Crystal	Symmetry	System	Functional	N(E) within ~0.2 eV of EF [states/eV per atom]
Pt4Ag(0001) slab	R-3m	film 11.6 angstroms in thickness	DFT-r2SCAN	1.563
Nb5V	C2/m	(110) surface, 6.1 Å film	HISS+SOC	0.761
Ge5Si4C	R3m	-	mBEEF	0.039
L10 VPt(101) slab	-	film 19.8 angstroms in thickness	DFT-PBEsol	0.854